Simulation summary

Bi2SnZn(11-20) slab [#160], 6.9 Å slab
functional: r2SCAN
remark: doubtful: it includes the strain energy of another functional's geometry
surface energy: 0.40 J/m²

Pt3TeS3Se2 [#8], neutral Se_{S} (site 1 of 3), 27-atom supercell
functional: r2SCAN+rVV10
remark: doubtful
DOS near EF (about ±0.4 eV): 0.206 states/eV per atom